Simulation summary

## In3Ga4As2Sb5 in P1, no. 1, neutral Sb vacancy (V_Sb) (site 3 of 5), 28-atom cell, from the pure elements
WC results
remark: doubtful: it includes the strain energy of another functional's geometry
defect formation energy: 2.60 eV